According to BEEF-vdW, Pb at the Mn position (Pb(Mn)) in F5 Mn1 Rb2 (P4/mmm) (1 in 4) (remark: doubtful: it includes the strain energy of another functional's geometry) has a substitution energy of 2.24 eV.